{"compound": "SrAu2", "space_group": "Imma", "method": "DFT (r2SCAN)", "single-crystal elastic constant C44 [GPa]": 21.8, "single-crystal elastic constant C55 [GPa]": 20.7, "single-crystal elastic constant C66 [GPa]": 20.0}
{"compound": "monoclinic metatelluric acid (H₂TeO₄)", "space_group": "Pc, monoclinic", "method": "r2SCAN+rVV10 shifted to the HSE06 gap", "energy at which direct absorption first reaches 1 per micrometre [eV]": 4.37, "computed energy difference ΔE (absorption onset minus band gap) [eV]": 0.56, "energy at which direct absorption first reaches 10 per micrometre [eV]": 4.88, "coefficient of direct absorption for 589 nm light [per μm]": 0.00, "η_max of an ideal 0.5 μm thick solar cell (direct transitions only) [%]": 0.0}
{"compound": "cubic Ba₂BiZnO₆", "space_group": "Fm-3m, cubic", "method": "DFT (r2SCAN)", "bulk modulus B_0 [GPa]": 109}
{"compound": "rhombohedral Bi₂MgZrO₆", "space_group": "R3, rhombohedral", "method": "DFT (r2SCAN)", "ab-plane hole mass [m0]": 2.5, "hole mass parallel to the c-axis [m0]": 11}
{"compound": "monoclinic BaCd(SO₄)₂", "space_group": "C2/m, monoclinic", "method": "DFT (r2SCAN)", "E above hull [meV/atom]": 28, "cohesive energy of the solid [eV/atom]": 4.61, "ρ_calc [g/cm3]": 4.05}
{"compound": "monoclinic YbLu₂Po₄", "space_group": "P2/m, monoclinic", "method": "r2SCAN+rVV10", "density of states at the Fermi level [per eV per atom]": 0.18}
{"compound": "orthorhombic Rb₂KNaO₂", "space_group": "Ibam, orthorhombic", "method": "DFT (r2SCAN)", "E above hull [meV/atom]": 17, "cohesive energy of the solid [eV/atom]": 2.66, "ρ_calc [g/cm3]": 3.62}
{"compound": "triclinic Li₅Ti₂V₅O₁₂", "space_group": "P1, triclinic", "method": "r2SCAN+U", "E_VBM − E_VBM(opposite spin) [eV]": 0.10, "width of the fully spin-polarized energy window above the CBM [eV]": 0.34}
{"compound": "MnSiS4", "space_group": "C2/m", "method": "r2SCAN+rVV10", "nearest-neighbour Si–S distance [Å]": 2.29, "nearest-neighbour Mn–S distance [Å]": 2.33}
{"compound": "cubic lutetium polonide (LuPo)", "space_group": "Fm-3m, cubic", "method": "r2SCAN+rVV10", "position of the reflectivity dip [nm]": 490, "reflectance at the local minimum of the reflection spectrum [%]": 8}
{"compound": "tetragonal CuRu₂O₆", "space_group": "P4₂/mnm, tetragonal", "method": "r2SCAN+U", "volume per atom [Å3/atom]": 10.3}
{"compound": "antiperovskite Ni₃CdN", "method": "DFT (r2SCAN)", "heat of formation [eV/atom]": -0.10}
{"compound": "rhombohedral Sc₄Pd₂CuZn", "space_group": "R-3m, rhombohedral", "method": "DFT (r2SCAN)", "Sc 3d contribution to N(E_F) in states per eV per Sc atom": 0.72, "Pd 4d contribution to N(E_F) in states per eV per Pd atom": 0.17, "Cu 3d contribution to N(E_F) in states per eV per Cu atom": 0.11, "Zn 3d contribution to N(E_F) in states per eV per Zn atom": 0.013}
{"compound": "Hf3Fe2In3", "space_group": "P-62m", "method": "DFT (r2SCAN)", "real dielectric function ε_1(633 nm)": 0.65, "dielectric loss factor ε″ at 633 nm wavelength": 22}
{"compound": "monoclinic Tl₆Se₂IBr₂", "space_group": "C2/m, monoclinic", "method": "r2SCAN+rVV10", "computed E_gap [eV]": 0.00}
{"compound": "monoclinic GdSbAt₆", "space_group": "C2, monoclinic", "method": "r2SCAN+rVV10", "main component V_zz of the EFG tensor at Gd [×10²¹ V/m²]": 0.52, "asymmetry parameter of the electric field gradient at Gd": 0.37, "absolute value of eQV_zz/h at the gadolinium nucleus [MHz]": 16.1, "position of the highest-frequency peak in the gadolinium NQR spectrum [MHz]": 8.22, "main component V_zz of the EFG tensor at Sb [×10²¹ V/m²]": -1.54, "asymmetry parameter of the electric field gradient at Sb": 0.37}